Within SOGGA11, V2Os [No. 164] is found to have a volume of 14.0 Å³/atom.
Within r2SCAN, Zr4NiGe [No. 124] (pressure: 6 GPa) is found to have a volume of 18.5 Å³/atom.